Simulation summary

wurtzite GaN with 16.7% Mg and 16.7% Si on the cation sublattice, (0001) film, 0% biaxial strain, one Ga32Mg8Si8N48 SQS | r2SCAN+rVV10 | average Bader charge of Ga: 1.66 e | average Bader charge of Mg: 1.70 e | average Bader charge of Si: 3.14 e | average Bader charge of N: -1.91 e
zinc-blende SiGe, Ir_Si center, ordered alloy, lowest-energy configuration for each charge state | DFT-r2SCAN (remark: the same atoms are lower as another defect; the spin is unsure; not checked against measurements) | lowest eigenvalue of the elastic dipole tensor in charge state -1, with the Fermi level at the VBM (positive for lattice expansion): -5.8 eV | middle eigenvalue of the elastic dipole tensor, charge state -1, EF at the valence band maximum (positive for lattice expansion): -4.8 eV | largest principal elastic dipole component, q = -1, Fermi level referenced to and set at the VBM (positive sign for lattice dilation): 9.8 eV
3C-SiC in F-43m, cubic, Sc_C center, charge state +3, Sc relaxed off-center, resembling an interstitial–vacancy pair | DFT-PBEsol (remark: from a small supercell, whose images affect the defect strongly) | length of each of the 2 shortest Sc–Si contacts, counting neighbors of Sc and of its unrelaxed position: 2.33 angstrom | spring constant for stretching between scandium and each of the 2 closest silicon atoms adjacent to it or to its initial position: 13.2 eV/Å² | length of each of the 4 shortest Sc–C contacts, counting neighbors of Sc and of its unrelaxed position: 2.44 angstrom | spring constant for stretching between scandium and each of the 4 closest carbon atoms adjacent to it or to its initial position: 1.9 eV/Å² | d(Sc–Si) for the 3rd–4th closest Si atoms among the neighbours of Sc and of its original site: 2.78 angstrom | longitudinal spring constant between scandium and its 3rd through 4th nearest silicon atoms among the neighbors of its relaxed and initial positions: 4.4 eV/Å²
SiH2I/TaSi2(10-12) (Si-terminated) | rev-vdW-DF2 | sum of net atomic Bader charges over the adsorbate: -0.32 e | adsorption-induced work function change at a coverage of one adsorbate per 1.53 nm²: -0.04 eV | highest harmonic wavenumber of the adsorbate: 2158 1/cm
densified amorphous SiO2, one CO molecule, at one cell's lowest site, centred 2.42 Å from the nearest atom of the undisturbed glass, closest contact C to O 2.60 Å, at rest | r2SCAN+rVV10 (remark: the glass is a bond-switching model) | molecular Bader charge: -0.02 e | internuclear distance of the molecule's bond: 1.134 angstrom | max. glass-atom displacement: 0.26 angstrom | deformation energy of the glass: 0.13 eV
bare, unpassivated (0001) surface of the α polymorph of Al2O3, surface Al atom (bonded to 3 O, and to O of the adsorbate; 0.3 Å above the adsorbate-free surface's top heavy atom) beside intact adsorbed acetic acid, areal coverage of 0.73 per square nanometer | HSE06 ΔSCF on r2SCAN+rVV10 geometries (remark: its calibration, in a metal, may not carry over; at best metastable, as a reacted form is lower) | Al 2p3/2 BE (vs. E_vac of the adsorbate-free surface, one-point calibration to experiment): 78.48 eV
*Ta(NH2)Cl5 + *H → *Ta(NH2)Cl4 + *HCl step over N-terminated ε-phase TaN(10-11) | harmonic transition-state theory on rev-vdW-DF2 (remark: this method missed its lab check on barriers; only an estimate, as no saddle converged; a reactant or product has no intact minimum) | 200 °C forward rate constant per site at unit coverages, log10(k/s⁻¹): -23.8 | 300 °C forward rate constant per site at unit coverages, log10(k/s⁻¹): -17.2 | 400 °C forward rate constant per site at unit coverages, log10(k/s⁻¹): -12.6
elementary step cyclo[CH(SiCl2)CHCHCHCH]_ads → cyclo[CH(SiCl)CHCHCHCH]_ads + Cl_ads at the Si-terminated NbSi2(10-12) surface | optB88-vdW//rev-vdW-DF2 (remark: not checked against measurements) | ΔE of reaction with adsorbates at infinite separation: -0.24 eV
rutile TiO2 in P42/mnm, tetragonal, Cr_i center | DD-RSH-CAM | Cr–O nearest-neighbour bond length for charge +6: 1.59 angstrom | Cr–O nearest-neighbour bond length for charge +4: 1.78 angstrom | Cr–O nearest-neighbour bond length for charge +3: 1.86 angstrom | Cr–O nearest-neighbour bond length for charge 0: 1.87 angstrom
single gas-phase pair of neutral Cu and Pb atoms, lowest-energy state found, classical scattering from the repulsive branch, as a function of c.m. collision energy | scalar-relativistic MP2 (remark: not checked against measurements) | transport cross section at 100 eV: 4.71 Å² | transport cross section at 300 eV: 3.08 Å²
MoP in P-6m2 | PBEsol on rescaled r2SCAN geometries | bulk DOS at the Fermi level: 0.384 states/(eV atom)
gas-phase reaction SiI3OCH3 → SiIOCH3 + I2 | RPBE//PBE0-D3(BJ) (remark: the same calculation in ωB97M-V missed its lab check on main-group barriers) | activation enthalpy at 298 K (one step): 242.8 kJ/mol